Calculated properties

At the DFT-r2SCAN level, the (Fe<sub>Ga</sub> + P<sub>N</sub>) complex in gallium nitride (lowest-energy configuration for each charge state) (remark: not checked against measurements) shows a min eig(P<sub>ij</sub>), elastic dipole tensor, q = -1, E<sub>F</sub> − E<sub>VBM</sub> = 0 (positive for expansion) of 17.7 eV, an intermediate principal component of the defect elastic dipole in charge state -1, Fermi energy at the valence-band maximum, positive for a defect that expands the host of 18.8 eV and a largest principal elastic dipole component, q = -1, Fermi level referenced to and set at the VBM (positive sign for lattice dilation) of 19.6 eV.
According to DD-r2SCAN, the (Hf<sub>Al</sub> + V<sub>N</sub>) complex in aluminum nitride (lowest-energy configuration for each charge state) (remark: not checked against measurements) has a min eig(P<sub>ij</sub>), elastic dipole tensor, q = -1, E<sub>F</sub> − E<sub>VBM</sub> = 0 (positive for expansion) of 2.4 eV, an intermediate principal component of the defect elastic dipole in charge state -1, Fermi energy at the valence-band maximum, positive for a defect that expands the host of 11.9 eV and a largest principal elastic dipole component, q = -1, Fermi level referenced to and set at the VBM (positive sign for lattice dilation) of 16.4 eV.
According to DD-r2SCAN, the (Sr<sub>Hf</sub> + Ta<sub>Hf</sub>) complex in monoclinic hafnium oxide (space group #14) (lowest-energy configuration for each charge state) (remark: the supercell may bias an open shell's anisotropy; not checked against measurements) has a min eig(P<sub>ij</sub>), elastic dipole tensor, q = -2, E<sub>F</sub> − E<sub>VBM</sub> = 0 (positive for expansion) of 11.1 eV, an intermediate principal component of the defect elastic dipole in charge state -2, Fermi energy at the valence-band maximum, positive for a defect that expands the host of 15.4 eV and a largest principal elastic dipole component, q = -2, Fermi level referenced to and set at the VBM (positive sign for lattice dilation) of 24.6 eV.
At the DFT-r2SCAN level, the (Hf<sub>Ga</sub> + O<sub>i</sub>) complex in beta-gallium oxide (lowest-energy configuration for each charge state) (remark: the pair may not be bound; the supercell may bias an open shell's anisotropy; not checked against measurements) shows a min eig(P<sub>ij</sub>), elastic dipole tensor, q = +2, E<sub>F</sub> − E<sub>VBM</sub> = 0 (positive for expansion) of 12.9 eV, an intermediate principal component of the defect elastic dipole in charge state +2, Fermi energy at the valence-band maximum, positive for a defect that expands the host of 17.8 eV and a largest principal elastic dipole component, q = +2, Fermi level referenced to and set at the VBM (positive sign for lattice dilation) of 21.3 eV.